Calculated properties

monoclinic Rb3HClF [#11] was studied in r²SCAN+rVV10, where its conduction-band effective mass normal to the (001) plane equals 0.54 m_0, its electron effective mass along b equals 0.57 m_0 and its electron effective mass along a equals 0.81 m_0.
Within r2SCAN, AgNbS4 [P1] is found to have an electron occupation of the 4d subshell per silver atom of 9.8, a VBM-referenced center of mass of the occupied Ag 4d partial DOS of -3.69 eV, an electron occupation of the 4d subshell per niobium atom of 4.0, an electron occupation of the 3p subshell per sulfur atom of 4.4 and a VBM-referenced center of mass of the occupied S 3p partial DOS of -3.90 eV.